compound; symmetry; case; functional; remark; surface energy per unit area [J/m²]
(110) TaNb2W3 surface; P4/mmm; 9.1 Å thin film; DFT-LDA; doubtful: it includes the strain energy of another functional's geometry; 3.29
(100) Hf2Co2Au surface; P4/mbm; 6.9 Å thin film; r2SCAN meta-GGA; -; 2.14
(11-20) Pt3Cu4 surface; R3m; 6.7 Å thin film; vdW-DF; doubtful: it includes the strain energy of another functional's geometry; 1.84
(001) FrGaS2 surface; C2/c; 5.4 Å thin film; PET-MAD-S 1.6 (machine-learned potential); -; 0.41
(010) Nb2RhAu2 surface; Immm; 8.0 Å thin film; HSE06 hybrid DFT; doubtful: it includes the strain energy of another functional's geometry; 2.17
MnFe3PtNi3; P4mm; (110) surface, 3.7 Å film; SevenNet-0 (machine-learned potential); -; 1.50
(010) Hf2ZrIn3 surface; Cmmm; 6.6 Å thin film; SOGGA; doubtful: it includes the strain energy of another functional's geometry; 1.66
Ba4SbTe2Cl; I4/mmm; (100) surface, 10.3 Å film; GGA-PBEsol; -; 0.30